DFT results

InGaZnO4 in a low-density amorphous state at 5.24 g/cm³, O atom (of a hydroxyl; neighbours Zn at 1.97 Å (which has 4 O), In at 2.22 Å (5 O), In at 2.46 Å (3 O); H at 0.975 Å; 0.97 Å from the defect) at interstitial H (charge -1; as a hydroxyl; nearest metals Zn at 2.5 Å, In at 2.5 Å, In at 2.6 Å, Zn at 2.6 Å and In at 3.6 Å) / LAK ΔSCF on r2SCAN geometries (remark: a learned potential made the glass; metals trap two of the electrons, and in HSE06 such forms are almost never as stable as charge +1; includes a lasting rearrangement of the glass; without the cell's charged background, about 0.2 eV higher per unit of positive charge) / core-level O 1s binding-energy shift (relative to its element's mean in the defect-free film): 1.18 eV